Relaxed structures from a DFT study of Si on As's site at the As core of the Lomer edge dislocation in GaAs (F-43m)

They can include metastable forms and reference structures, such as a clean host or a free molecule. Learned potentials proposed many of the starting structures, and made any amorphous part.

The defect in the dipole's cell (As279Ga280Si, charge -1), relaxed in r2SCAN:
560
Lattice="19.9079 -20.1493 -2.0116 19.9108 20.1493 1.9971 0 0 16.0337" pbc="T T T"
Ga 20.369 -6.525 -0.076
Ga 19.949 -17.999 -0.007
As 22.042 -16.563 -0.009
As 18.073 -16.509 -0.008
Ga 24.42 -12.28 -0.005
Ga 20.439 -12.232 -0.006
Ga 16.55 -12.142 -0.001
Ga 12.635 -11.976 -0.005
As 26.506 -10.883 -0.012
As 18.521 -10.754 -0.017
As 22.459 -10.808 -0.023
As 10.617 -10.673 -0.004
As 14.64 -10.679 -0.007
Ga 8.636 -6.674 -0.003
Ga 12.604 -6.672 -0.007
Ga 16.512 -6.563 -0.02
Ga 24.365 -6.469 -0.022
Ga 28.464 -6.376 -0.012
Ga 32.581 -6.376 -0.012
As 10.618 -5.362 -0.004
As 6.729 -5.224 -0.003
As 14.51 -5.226 -0.006
As 18.37 -5.038 -0.001
As 22.305 -5.032 0.001
As 26.353 -4.977 -0.01
As 34.694 -4.974 -0.012
As 30.525 -4.853 -0.011
Ga 9.4 -1.238 -0.004
Ga 11.834 -1.239 -0.004
Ga 5.553 -0.821 -0.001
Ga 15.678 -0.826 -0.008
Ga 19.693 -0.753 -0.011
Ga 1.541 -0.74 -0.001
Ga 23.729 -0.704 -0.01
Ga 37.325 -0.695 -0.014
Ga 27.819 -0.622 -0.011
Ga 33.235 -0.618 -0.012
As 19.554 -19.404 1.997
Ga 18.293 -15.092 1.998
Ga 22.254 -15.139 1.997
As 20.327 -13.67 1.993
As 24.346 -13.741 1.996
As 16.472 -13.523 2.002
Ga 18.543 -9.361 1.986
Ga 22.439 -9.37 1.985
Ga 26.488 -9.392 1.991
Ga 30.519 -9.4 1.992
Ga 10.621 -9.33 1.999
Ga 14.637 -9.33 1.995
As 8.609 -8.017 2.001
As 12.629 -8.016 1.998
As 16.586 -7.932 1.991
As 20.471 -7.886 1.991
As 24.455 -7.93 1.989
As 28.507 -7.875 1.992
Ga 10.617 -4.029 2
Ga 6.847 -3.863 2.001
Ga 14.391 -3.864 1.996
Ga 18.158 -3.631 1.988
Ga 22.134 -3.601 1.99
Ga 26.219 -3.522 1.992
Ga 34.831 -3.518 1.992
Ga 30.525 -3.359 1.993
As 8.792 -2.512 2
As 12.442 -2.514 2
As 5.121 -2.215 2.003
As 16.111 -2.21 1.999
As 20.048 -2.151 1.997
As 24.06 -2.116 1.998
As 36.993 -2.116 1.99
As 28.223 -2.024 1.994
As 32.829 -2.022 1.992
Ga 8.179 1.911 2.002
Ga 13.046 1.909 1.998
Ga 4.051 2.1 2.003
Ga 17.179 2.095 1.996
Ga 21.192 2.141 1.995
Ga 25.13 2.204 1.995
Ga 35.926 2.21 1.99
Ga 28.792 2.682 1.994
Ga 32.259 2.681 1.993
As 10.612 3.108 2
As 6.238 3.468 2.002
As 14.991 3.466 1.998
As 19.097 3.582 1.997
As 23.067 3.635 1.996
As 26.769 3.933 1.994
As 34.281 3.933 1.992
As 30.526 4.278 1.993
Ga 8.591 7.723 2.001
Ga 12.629 7.719 1.999
Ga 16.709 7.865 1.998
Ga 20.703 7.898 1.997
Ga 24.598 8.008 1.995
Ga 28.514 8.172 1.994
As 10.614 9.244 2
As 14.629 9.265 1.999
As 18.688 9.336 1.998
As 22.61 9.395 1.995
As 26.504 9.47 1.995
Ga 24.646 13.586 1.995
Ga 16.765 13.681 1.999
Ga 20.775 13.674 1.997
As 18.824 15.122 1.998
As 22.787 15.111 1.996
Ga 19.949 -18.003 4.002
As 22.042 -16.566 4
As 18.072 -16.512 4.001
Ga 24.424 -12.284 3.998
Ga 20.438 -12.249 4
Ga 16.549 -12.141 4.002
Ga 12.636 -11.976 4.003
As 26.506 -10.884 3.997
As 18.532 -10.752 3.998
As 22.451 -10.812 3.996
As 10.619 -10.672 4.004
As 14.641 -10.676 4.001
Ga 8.637 -6.675 4.005
Ga 12.604 -6.674 4.002
Ga 16.504 -6.567 3.997
Ga 20.368 -6.488 3.996
Ga 24.371 -6.474 3.994
Ga 28.463 -6.379 3.996
Ga 32.58 -6.377 3.996
As 10.619 -5.363 4.004
As 6.729 -5.225 4.005
As 14.509 -5.224 4.002
As 18.359 -5.038 3.999
As 22.315 -5.029 3.999
As 26.352 -4.977 3.997
As 34.693 -4.975 3.996
As 30.523 -4.854 3.997
Ga 9.4 -1.238 4.004
Ga 11.834 -1.239 4.004
Ga 5.553 -0.822 4.007
Ga 15.677 -0.824 4.002
Ga 1.541 -0.741 4.008
Ga 19.692 -0.748 3.999
Ga 23.73 -0.699 4
Ga 37.325 -0.696 3.995
Ga 27.818 -0.622 3.998
Ga 33.235 -0.619 3.996
As 7.75 0.528 4.006
As 13.479 0.531 4.003
As 3.677 0.694 4.008
As 17.554 0.694 4.001
As 21.585 0.743 4.001
As 25.624 0.819 4.001
As 35.43 0.819 3.994
As 29.281 1.344 3.998
As 31.768 1.344 3.997
Ga 10.61 4.634 4.004
Ga 6.398 4.909 4.008
Ga 14.828 4.909 4.003
Ga 18.883 5.006 4.001
Ga 22.851 5.052 4
Ga 26.681 5.307 3.998
Ga 34.372 5.303 3.999
Ga 30.528 5.578 3.998
As 8.578 6.214 4.005
As 12.649 6.213 4.003
As 16.793 6.411 4.002
As 20.813 6.475 4.001
As 24.665 6.631 3.999
As 28.517 6.838 3.998
As 32.536 6.837 3.996
Ga 14.64 10.756 4.003
Ga 18.687 10.782 4.002
Ga 22.613 10.789 4
Ga 26.518 10.817 3.999
As 16.678 12.22 4.003
As 20.671 12.249 4.001
As 24.565 12.216 3.999
As 12.628 12.274 4.003
Ga 22.983 16.525 4.001
Ga 19.013 16.555 4.002
As 21.094 18.001 4.001
As 19.554 -19.405 6.006
Ga 18.291 -15.094 6.005
Ga 22.254 -15.141 6.004
As 20.326 -13.673 6.005
As 24.344 -13.739 6.003
As 16.476 -13.518 6.007
Ga 18.534 -9.364 6.006
Ga 22.449 -9.372 6.003
Ga 26.492 -9.395 6.002
Ga 30.519 -9.401 6.001
Ga 10.621 -9.33 6.009
Ga 14.633 -9.332 6.007
As 8.609 -8.017 6.01
As 12.629 -8.015 6.008
As 16.582 -7.932 6.006
As 20.471 -7.9 6.005
As 24.459 -7.93 6.003
As 28.507 -7.876 6.002
Ga 10.618 -4.03 6.008
Ga 6.847 -3.864 6.009
Ga 14.391 -3.865 6.008
Ga 18.162 -3.633 6.005
Ga 22.131 -3.603 6.004
Ga 26.218 -3.523 6.002
Ga 34.83 -3.519 6
Ga 30.523 -3.361 6.001
As 8.793 -2.513 6.008
As 12.442 -2.514 6.009
As 5.122 -2.215 6.011
As 16.113 -2.213 6.006
As 20.049 -2.151 6.005
As 24.057 -2.118 6.004
As 36.992 -2.117 5.999
As 28.222 -2.025 6.002
As 32.828 -2.023 6
Ga 8.18 1.909 6.011
Ga 13.046 1.91 6.007
Ga 4.052 2.098 6.012
Ga 17.179 2.096 6.005
Ga 21.192 2.144 6.004
Ga 25.131 2.207 6.004
Ga 35.924 2.207 5.999
Ga 28.792 2.682 6.002
Ga 32.258 2.679 6.002
As 10.612 3.108 6.008
As 6.239 3.465 6.011
As 14.99 3.467 6.007
As 19.097 3.583 6.006
As 23.068 3.637 6.005
As 26.77 3.935 6.003
As 34.279 3.93 6.002
As 30.526 4.278 6.002
Ga 8.593 7.72 6.009
Ga 12.629 7.719 6.008
Ga 16.708 7.865 6.007
Ga 20.703 7.899 6.005
Ga 24.598 8.008 6.003
Ga 28.515 8.172 6.002
As 10.613 9.243 6.008
As 14.628 9.265 6.007
As 18.688 9.336 6.006
As 22.61 9.395 6.004
As 26.505 9.471 6.003
Ga 24.646 13.585 6.003
Ga 16.764 13.681 6.007
Ga 20.775 13.674 6.005
As 18.824 15.122 6.006
As 22.788 15.111 6.005
Ga 19.949 -18.002 8.009
As 22.042 -16.566 8.009
As 18.072 -16.512 8.009
Ga 24.424 -12.285 8.008
Ga 20.438 -12.249 8.01
Ga 16.549 -12.141 8.012
Ga 12.636 -11.976 8.013
As 26.506 -10.884 8.008
As 18.532 -10.752 8.014
As 22.451 -10.812 8.01
As 10.619 -10.672 8.013
As 14.641 -10.676 8.013
Ga 8.637 -6.675 8.014
Ga 12.604 -6.674 8.013
Ga 16.504 -6.567 8.016
Ga 20.368 -6.488 8.014
Ga 24.371 -6.474 8.012
Ga 28.463 -6.379 8.007
Ga 32.58 -6.377 8.005
As 10.619 -5.362 8.013
As 6.73 -5.225 8.014
As 14.509 -5.224 8.013
As 18.359 -5.038 8.012
As 22.315 -5.029 8.009
As 26.352 -4.977 8.007
As 34.693 -4.975 8.005
As 30.523 -4.854 8.006
Ga 9.401 -1.239 8.012
Ga 11.835 -1.24 8.013
Ga 5.554 -0.823 8.015
Ga 15.677 -0.824 8.01
Ga 1.541 -0.742 8.016
Ga 19.692 -0.748 8.011
Ga 23.729 -0.699 8.007
Ga 37.325 -0.698 8.003
Ga 27.818 -0.623 8.006
Ga 33.234 -0.62 8.004
As 7.75 0.526 8.015
As 13.479 0.531 8.01
As 3.677 0.693 8.016
As 17.554 0.694 8.009
As 21.585 0.743 8.008
As 25.624 0.818 8.007
As 35.43 0.817 8.003
As 29.279 1.343 8.006
As 31.766 1.341 8.005
Ga 10.61 4.634 8.013
Ga 6.398 4.91 8.015
Ga 14.828 4.909 8.011
Ga 18.883 5.006 8.01
Ga 22.851 5.052 8.009
Ga 26.681 5.307 8.007
Ga 34.374 5.306 8.005
Ga 30.529 5.579 8.006
As 8.577 6.214 8.014
As 12.648 6.213 8.012
As 16.793 6.411 8.011
As 20.813 6.475 8.01
As 24.665 6.631 8.008
As 28.518 6.838 8.007
As 32.537 6.838 8.005
Ga 14.639 10.756 8.012
Ga 18.687 10.782 8.011
Ga 22.613 10.789 8.008
Ga 26.518 10.817 8.008
As 16.677 12.22 8.011
As 20.671 12.249 8.009
As 24.565 12.216 8.008
As 12.628 12.274 8.012
Ga 22.983 16.524 8.009
Ga 19.013 16.554 8.01
As 21.094 18.001 8.009
As 19.554 -19.404 10.014
Ga 18.293 -15.092 10.013
Ga 22.254 -15.139 10.012
As 20.327 -13.67 10.016
As 24.345 -13.74 10.011
As 16.472 -13.523 10.013
Ga 18.543 -9.361 10.026
Ga 22.439 -9.37 10.022
Ga 26.488 -9.392 10.014
Ga 30.519 -9.4 10.01
Ga 10.621 -9.329 10.018
Ga 14.636 -9.33 10.019
As 8.609 -8.017 10.018
As 12.629 -8.016 10.017
As 16.586 -7.932 10.022
As 20.471 -7.887 10.019
As 24.455 -7.93 10.017
As 28.507 -7.875 10.011
Ga 10.618 -4.03 10.018
Ga 6.847 -3.863 10.018
Ga 14.391 -3.864 10.019
Ga 18.158 -3.631 10.022
Ga 22.134 -3.601 10.018
Ga 26.218 -3.522 10.013
Ga 34.831 -3.519 10.009
Ga 30.524 -3.36 10.01
As 8.793 -2.512 10.017
As 12.442 -2.514 10.017
As 5.122 -2.215 10.02
As 16.111 -2.21 10.013
As 20.048 -2.151 10.013
As 24.059 -2.116 10.009
As 36.993 -2.117 10.008
As 28.223 -2.024 10.01
As 32.829 -2.022 10.009
Ga 8.181 1.909 10.018
Ga 13.047 1.909 10.016
Ga 4.052 2.098 10.02
Ga 17.179 2.094 10.014
Ga 21.192 2.141 10.014
Ga 25.13 2.204 10.013
Ga 35.924 2.207 10.007
Ga 28.792 2.682 10.01
Ga 32.258 2.679 10.008
As 10.613 3.107 10.017
As 6.239 3.465 10.018
As 14.991 3.466 10.015
As 19.097 3.582 10.014
As 23.067 3.635 10.013
As 26.769 3.933 10.011
As 34.279 3.93 10.007
As 30.526 4.277 10.009
Ga 8.593 7.72 10.018
Ga 12.629 7.719 10.017
Ga 16.708 7.864 10.015
Ga 20.703 7.899 10.014
Ga 24.598 8.008 10.012
Ga 28.515 8.173 10.011
As 10.613 9.243 10.017
As 14.628 9.265 10.016
As 18.688 9.336 10.015
As 22.61 9.395 10.012
As 26.505 9.471 10.012
Ga 24.647 13.585 10.012
Ga 16.764 13.681 10.016
Ga 20.775 13.674 10.014
As 18.824 15.122 10.014
As 22.788 15.111 10.013
Ga 19.949 -17.999 12.018
As 22.042 -16.563 12.018
As 18.073 -16.509 12.019
Ga 24.419 -12.279 12.012
Ga 20.439 -12.232 12.016
Ga 16.55 -12.142 12.014
Ga 12.635 -11.976 12.02
As 26.506 -10.883 12.017
As 18.521 -10.753 12.029
As 22.458 -10.807 12.03
As 10.617 -10.673 12.021
As 14.64 -10.679 12.021
Ga 8.636 -6.674 12.022
Ga 12.604 -6.673 12.022
Ga 16.513 -6.563 12.032
Ga 24.365 -6.469 12.027
Ga 28.464 -6.376 12.016
Ga 32.581 -6.376 12.014
As 10.618 -5.362 12.021
As 6.729 -5.224 12.022
As 14.511 -5.226 12.021
As 18.372 -5.039 12.011
As 22.305 -5.032 12.007
As 26.353 -4.977 12.015
As 34.694 -4.974 12.013
As 30.525 -4.853 12.014
Ga 9.4 -1.238 12.021
Ga 11.835 -1.24 12.022
Ga 5.553 -0.822 12.024
Ga 15.678 -0.826 12.02
Ga 19.693 -0.753 12.02
Ga 1.541 -0.741 12.025
Ga 23.729 -0.704 12.017
Ga 37.325 -0.696 12.012
Ga 27.818 -0.623 12.015
Ga 33.235 -0.619 12.013
As 7.75 0.528 12.023
As 13.48 0.53 12.02
As 3.677 0.694 12.025
As 17.555 0.693 12.018
As 21.585 0.741 12.017
As 25.622 0.816 12.017
As 35.43 0.819 12.012
As 29.28 1.343 12.014
As 31.768 1.344 12.013
Ga 10.61 4.634 12.021
Ga 6.398 4.91 12.022
Ga 14.828 4.908 12.02
Ga 18.883 5.005 12.018
Ga 22.851 5.051 12.017
Ga 26.681 5.306 12.015
Ga 34.372 5.303 12.01
Ga 30.528 5.578 12.014
As 8.578 6.214 12.022
As 12.649 6.213 12.021
As 16.793 6.411 12.019
As 20.813 6.475 12.018
As 24.665 6.63 12.016
As 28.517 6.837 12.015
As 32.536 6.837 12.013
Ga 14.64 10.756 12.02
Ga 18.687 10.782 12.019
Ga 22.613 10.789 12.017
Ga 26.518 10.817 12.016
As 16.678 12.22 12.02
As 20.671 12.249 12.018
As 24.565 12.216 12.016
As 12.628 12.274 12.021
Ga 22.983 16.524 12.018
Ga 19.013 16.554 12.019
As 21.094 18.001 12.018
Ga 20.371 -6.526 12.084
As 19.555 -19.403 14.022
Ga 18.295 -15.087 14.022
Ga 22.252 -15.133 14.021
As 20.327 -13.663 14.021
As 24.343 -13.735 14.02
As 16.475 -13.517 14.024
Ga 26.492 -9.384 14.019
Ga 30.523 -9.399 14.018
Ga 10.616 -9.329 14.025
Ga 14.63 -9.326 14.024
Ga 18.591 -9.323 14.023
Ga 22.384 -9.314 14.021
As 8.605 -8.017 14.026
As 12.622 -8.017 14.024
As 16.583 -7.948 14.023
Si 20.464 -7.901 14.022
As 24.461 -7.941 14.019
As 28.515 -7.875 14.018
Ga 10.617 -4.029 14.026
Ga 6.847 -3.863 14.026
Ga 14.391 -3.864 14.024
Ga 18.162 -3.643 14.021
Ga 22.134 -3.617 14.021
Ga 26.218 -3.522 14.019
Ga 34.831 -3.518 14.017
Ga 30.524 -3.359 14.018
As 8.792 -2.512 14.025
As 12.442 -2.514 14.026
As 5.122 -2.215 14.028
As 16.115 -2.214 14.023
As 20.049 -2.157 14.022
As 24.056 -2.122 14.02
As 36.993 -2.116 14.016
As 28.223 -2.024 14.019
As 32.829 -2.022 14.017
Ga 8.179 1.911 14.027
Ga 13.046 1.909 14.024
Ga 4.051 2.101 14.029
Ga 17.179 2.094 14.022
Ga 21.192 2.141 14.021
Ga 25.13 2.204 14.021
Ga 35.926 2.21 14.015
Ga 28.792 2.682 14.019
Ga 32.259 2.681 14.018
As 10.612 3.108 14.026
As 6.238 3.468 14.027
As 14.991 3.466 14.024
As 19.097 3.582 14.022
As 23.067 3.635 14.022
As 26.769 3.933 14.019
As 34.281 3.932 14.017
As 30.526 4.278 14.018
Ga 8.592 7.722 14.026
Ga 12.629 7.719 14.025
Ga 16.709 7.864 14.023
Ga 20.702 7.898 14.022
Ga 24.597 8.007 14.02
Ga 28.513 8.172 14.019
As 10.614 9.244 14.026
As 14.629 9.265 14.024
As 18.688 9.336 14.023
As 22.61 9.395 14.021
As 26.504 9.47 14.02
Ga 24.646 13.586 14.02
Ga 16.765 13.681 14.024
Ga 20.775 13.674 14.022
As 18.824 15.122 14.023
As 22.787 15.111 14.022
As 7.75 0.528 16.031
As 13.48 0.53 16.028
As 3.677 0.695 16.033
As 17.555 0.693 16.026
As 21.585 0.741 16.025
As 25.622 0.816 16.025
As 35.431 0.82 16.02
As 29.281 1.343 16.023
As 31.768 1.344 16.022
Ga 10.609 4.635 16.029
Ga 6.395 4.913 16.031
Ga 14.828 4.909 16.028
Ga 18.883 5.005 16.026
Ga 22.851 5.051 16.025
Ga 26.681 5.306 16.023
Ga 34.375 5.307 16.021
Ga 30.528 5.578 16.022
As 8.577 6.216 16.03
As 12.649 6.214 16.029
As 16.793 6.411 16.028
As 20.813 6.475 16.026
As 24.665 6.63 16.024
As 28.517 6.837 16.023
As 32.537 6.837 16.022
Ga 14.642 10.756 16.028
Ga 18.688 10.782 16.027
Ga 22.612 10.789 16.025
Ga 26.515 10.816 16.024
As 16.679 12.22 16.028
As 20.671 12.249 16.026
As 24.564 12.216 16.024
As 12.632 12.275 16.029
Ga 22.983 16.525 16.026
Ga 19.013 16.555 16.027
As 21.094 18.001 16.026
